According to LDA, a Cu2CaAs2(11-20) slab (P-3m1) (t_film = 8.0 Å) (remark: doubtful: it includes the strain energy of another functional's geometry) has a surface energy γ of 0.91 J m-2.